Calculated properties

Q: What does DFT-PBEsol give for AuCoSe2 (P63/mmc)?
A: The electronic DOS in a window of about ±0.2 eV centered on the Fermi energy is 0.308 states/eV per atom, the Hill shear modulus is 27.65 GPa, the Hill-averaged Young's modulus is 75.88 GPa, the elastic constant C11 is 115.1 GPa, the elastic constant C12 is 62.94 GPa and the elastic constant C13 is 79.50 GPa.

Task: estimate the rMS-RPBEl result for WNb5C3 (P3m1, #156) (remark: doubtful).
Answer: electronic DOS in a window of about ±0.2 eV centered on the Fermi energy 0.375 states/eV per atom

Q: What does r2SCAN+D3(BJ) give for Cd2Si (Fm-3m)?
A: The electronic DOS in a window of about ±0.2 eV centered on the Fermi energy is 0.186 states/eV per atom and the average Fermi velocity is 9.253 10⁵ m/s.

Task: estimate the DFT-PBEsol result for AgBaO2 (Cmmm, #65) (constrained to the SrAgO2 lattice).
Answer: electronic DOS in a window of about ±0.2 eV centered on the Fermi energy 0.390 states/eV per atom

Q: What does DFT (LDA) give for Y3Ir2CuAl3 (P-62m)?
A: The electronic DOS in a window of about ±0.2 eV centered on the Fermi energy is 0.527 states/eV per atom.

Task: estimate the PBEsol+D3(BJ) result for BaSrCu2P2 (P-3m1).
Answer: electronic DOS in a window of about ±0.2 eV centered on the Fermi energy 0.209 states/eV per atom

Task: estimate the DFT (LDA) result for Ga2Ni3Mn (P-3m1, #164).
Answer: electronic DOS in a window of about ±0.2 eV centered on the Fermi energy 0.603 states/eV per atom, spin polarisation of the electronic states near the Fermi level -26.09 % and max. atomic spin moment m_s 3.332 Bohr magnetons

Q: What does DFT (r2SCAN) give for In2Cu3Ni (P-3m1, #164) (biaxially strained by +2.4% in the (10-10) plane)?
A: The electronic DOS in a window of about ±0.2 eV centered on the Fermi energy is 0.306 states/eV per atom and the average of the two in-plane principal stresses (tension taken as positive) is 3.338 GPa.

Task: estimate the r2SCAN-L result for TaHfN (Cmmm, #65) (constrained to the HfZrN lattice).
Answer: electronic DOS in a window of about ±0.2 eV centered on the Fermi energy 0.547 states/eV per atom

Task: estimate the r2SCAN+D4 result for MgBa (P4/mmm, #123).
Answer: electronic DOS in a window of about ±0.2 eV centered on the Fermi energy 0.823 states/eV per atom and average Fermi velocity 5.283 10⁵ m/s

Q: What does hybrid DFT (HSE06) give for In2ZnCu (P63/mmc, #194)?
A: The electronic DOS in a window of about ±0.2 eV centered on the Fermi energy is 0.317 states/eV per atom.

Q: What does hybrid DFT (HSE06) give for PtMoTi2 (Fm-3m, #225)?
A: The electronic DOS in a window of about ±0.2 eV centered on the Fermi energy is 0.195 states/eV per atom and the average Fermi velocity is 4.361 10⁵ m/s.